{"compound": "α-cristobalite SiO2(101) with 2.4 OSiMe3 and 2.4 OH per nm²", "system": "etch step (*O)Si(CH3)3 + HF(g) + NH3(g) → *OH + NH3(g) + SiF(CH3)3(g) (HF breaking the last Si-O back bond, with NH3 as the proton's relay), 1.63 nm² cell", "method": "transition-state theory on r2SCAN+rVV10", "remark": "this method missed its lab check on barriers", "common logarithm of the elementary-step rate constant in s⁻¹ at 25 °C, referenced to the adsorbed state": -8.0, "common logarithm of the elementary-step rate constant in s⁻¹ at 250 °C, referenced to the adsorbed state": 0.7, "common logarithm of the elementary-step rate constant in s⁻¹ at 600 °C, referenced to the adsorbed state": 5.4}
{"compound": "clean Si(001)-2×1, with its top two layers of Ge", "system": "reaction SiH4(g) → SiH3* + H* (dissociative adsorption) at the two atoms of one dimer (bare Ge and bare Ge), 2.36 nm² cell", "method": "transition-state theory on HSE06-D3(BJ)//r2SCAN+rVV10", "remark": "r2SCAN+rVV10 missed its lab check on barriers", "log k (base 10, s⁻¹) referenced to the adsorbed state, T = 800 °C": 8.3, "log k (base 10, s⁻¹) referenced to the adsorbed state, T = 1000 °C": 8.9}
{"compound": "clean Si(111) 2×2 surface with Si adatoms", "system": "reaction PCl3(g) → PCl2* + Cl* (dissociative adsorption; PCl2 goes to the Si adatom and Cl to the Si rest atom) at an adatom and the nearest rest atom (bare Si and bare Si), surface cell area 1.54 nm²", "method": "transition-state theory on rev-vdW-DF2//r2SCAN+rVV10", "remark": "r2SCAN+rVV10 missed its lab check on barriers", "log k (base 10, s⁻¹) referenced to the adsorbed state, T = 800 °C": 10.1, "log k (base 10, s⁻¹) referenced to the adsorbed state, T = 1000 °C": 10.4}
{"compound": "(0001)-oriented beta-Si₃N₄ with surface concentrations of 6.0 NH₂/nm2 and 6.0 NH/nm2", "system": "reaction N-InMe2* + N2H4 → N-InMe(NHNH2)* + CH4 (co-reactant's ligand exchange; following N-H* + InMe3 → N-InMe2* + CH4; the grafted In is bonded to one N and two NH2 of the surface), 1.50 nm² surface cell", "method": "transition-state theory on rev-vdW-DF2//r2SCAN+rVV10", "remark": "r2SCAN+rVV10 missed its lab check on barriers; other bonds change too", "decadic logarithm of the unimolecular rate constant (s⁻¹) for reaction of the adsorbed complex at 100 °C": -6.8, "decadic logarithm of the unimolecular rate constant (s⁻¹) for reaction of the adsorbed complex at 200 °C": -2.9, "decadic logarithm of the unimolecular rate constant (s⁻¹) for reaction of the adsorbed complex at 300 °C": -0.3, "decadic logarithm of the unimolecular rate constant (s⁻¹) for reaction of the adsorbed complex at 400 °C": 1.5}
{"compound": "otherwise uncovered (101̄0) surface of InN", "system": "reaction GaCl2* → GaCl* + Cl* (decomposition of an adsorbed fragment; the group's Cl moves to a surface In atom that is three or more bonds from its site, and its Ga atom bonds to a surface N atom that is two bonds from its site) at two bonded surface atoms (In-H and N-GaCl2), surface cell area 1.61 nm²", "method": "transition-state theory on r2SCAN+rVV10", "remark": "this method missed its lab check on barriers; the surface rearranged as it relaxed", "common logarithm of the rate constant in s⁻¹ for going from the path's initial state over the barrier at 400 °C": 11.1, "common logarithm of the rate constant in s⁻¹ for going from the path's initial state over the barrier at 550 °C": 11.4, "common logarithm of the rate constant in s⁻¹ for going from the path's initial state over the barrier at 700 °C": 11.6}
{"compound": "Co(0001) with a terrace F coverage of 1.2 nm⁻²", "system": "etch step *Co + *F → CoF(g) (the Co is an adatom, and takes F from the terrace), surface unit cell of 0.84 nm²", "method": "transition-state theory on rev-vdW-DF2//r2SCAN+rVV10", "remark": "not checked against measurements; the products lie above the transition state; this method's largest rise lies between other states", "log10 of the rate coefficient in s⁻¹ for crossing the activation barrier from an intermediate, 25 °C": 9.6, "log10 of the rate coefficient in s⁻¹ for crossing the activation barrier from an intermediate, 250 °C": 11.1, "log10 of the rate coefficient in s⁻¹ for crossing the activation barrier from an intermediate, 600 °C": 11.8}
{"compound": "W(110) with 0.9 F per nm² on its terrace", "system": "etch step *WOF2 + *F → WOF3(g) (the W is an adatom, and takes F from the terrace), 1.13 nm² cell", "method": "transition-state theory on r2SCAN+rVV10", "remark": "not checked against measurements; the products lie above the transition state; the saddle may be that of another motion", "log10 of the rate coefficient for barrier crossing in s⁻¹ at 25 °C": 0.3, "log10 of the rate coefficient for barrier crossing in s⁻¹ at 250 °C": 6.0, "log10 of the rate coefficient for barrier crossing in s⁻¹ at 600 °C": 9.1}
{"compound": "CdF2(111)", "system": "ligand transfer F* + TiCl4 → Cl* + TiFCl3, which hands Cl to a top Cd atom (originally bonded to 7 F), 1.50 nm² cell", "method": "transition-state theory on ωB97M-V//r2SCAN+rVV10", "remark": "r2SCAN+rVV10 missed its lab check on barriers; a higher saddle may lie on the way; the products lie above the transition state", "common logarithm of the elementary-step rate constant in s⁻¹ at 150 °C, referenced to the adsorbed state": 6.9, "common logarithm of the elementary-step rate constant in s⁻¹ at 250 °C, referenced to the adsorbed state": 8.1, "common logarithm of the elementary-step rate constant in s⁻¹ at 350 °C, referenced to the adsorbed state": 8.9}
{"compound": "hydroxylated In₂O₃ (bixbyite) (111), 3.4 bridging OH/nm^2", "system": "reaction O-SnMe(NMe2)2* + H2O → O-SnMe(NMe2)(OH)* + HNMe2 (co-reactant's ligand exchange; following O-H* + SnMe(NMe2)3 → O-SnMe(NMe2)2* + HNMe2; the grafted Sn is bonded to one O of the surface), surface cell area 1.78 nm²", "method": "transition-state theory on r2SCAN+rVV10", "remark": "this method missed its lab check on barriers; the barrier may be largely the molecule's release from another site", "log k (base 10, s⁻¹) referenced to the adsorbed state, T = 400 °C": 8.9}
{"compound": "otherwise H-passivated Ge(110) surface", "system": "reaction CH3* + H* → CH4(g) (recombinative desorption) at two top atoms that face each other across a trough (Ge-CH3 and Sn-H), surface cell area 1.36 nm²", "method": "transition-state theory on RPBE//r2SCAN+rVV10", "remark": "r2SCAN+rVV10 missed its lab check on barriers", "common logarithm of the rate constant in s⁻¹ for going from the path's initial state over the barrier at 300 °C": -3.0, "common logarithm of the rate constant in s⁻¹ for going from the path's initial state over the barrier at 400 °C": -0.7, "common logarithm of the rate constant in s⁻¹ for going from the path's initial state over the barrier at 500 °C": 1.1}
{"compound": "amorphous Si2N2O with 1.7 NH2, 3.4 OH and 3.4 NH per nm²", "system": "etch step (*N)(*O)2Si(NH2) + HF(g) + H2O(g) → (*O)2SiF(NH2) + *NH + H2O(g) (HF breaking the Si-N back bond, with H2O as the proton's relay), at the Si that starts bonded to O at 1.63, O at 1.64, N at 1.71 and N at 1.72 Å, whose 1.72 Å bond breaks, 1.18 nm² cell", "method": "transition-state theory on r2SCAN+rVV10", "remark": "this method missed its lab check on barriers; a higher saddle may lie on the way; its edge-sharing tetrahedra may be unusually reactive; one patch of a glass that a learned potential made; one site of one small amorphous model; the surface is metastable, as it has a lower form", "decadic logarithm of the barrier-crossing rate constant in s⁻¹ from the adsorbed state at 25 °C": -8.9, "decadic logarithm of the barrier-crossing rate constant in s⁻¹ from the adsorbed state at 250 °C": 0.1, "decadic logarithm of the barrier-crossing rate constant in s⁻¹ from the adsorbed state at 600 °C": 4.9}
{"compound": "(1̄11) surface of monoclinic HfO₂, hydroxylated with 2.3 terminal and 2.3 bridging OH per nm²", "system": "reaction O-H* + O-GaMe2* → (O)2GaMe* + CH4 (later ligand exchange; following O-H* + GaMe3 → O-GaMe2* + CH4; the grafted Ga is bonded to one O and one OH of the surface), 1.31 nm² surface cell", "method": "transition-state theory on RPBE//r2SCAN+rVV10", "remark": "r2SCAN+rVV10 missed its lab check on barriers", "log_10 of the elementary rate constant k in s⁻¹ for passage over the barrier at T = 100 °C": -6.2, "log_10 of the elementary rate constant k in s⁻¹ for passage over the barrier at T = 200 °C": -2.1, "log_10 of the elementary rate constant k in s⁻¹ for passage over the barrier at T = 300 °C": 0.5, "log_10 of the elementary rate constant k in s⁻¹ for passage over the barrier at T = 400 °C": 2.4}